Crystal	Symmetry	Case	Functional	Energy relative to the unstrained cell [meV/atom]	Uniaxial stress, positive in tension [GPa]
intermetallic TiW	Cmmm	uniaxially strained by +2.4% along [001]	PET-MAD-S 1.6 (machine-learned potential)	4.336	3.419